rev-vdW-DF2 predicts that cyclo[CH(O)CHCHCHCHCH] adsorbed on Ir(211) has a d(O_ads–Ir_surf), shortest of 2.01 angstrom, a d(C_ads–Ir_surf), shortest of 2.14 angstrom, an intramolecular O–C bond length of the adsorbed species of 1.42 angstrom and a d<sub>max</sub>(C-C) within the adsorbate of 1.52 angstrom.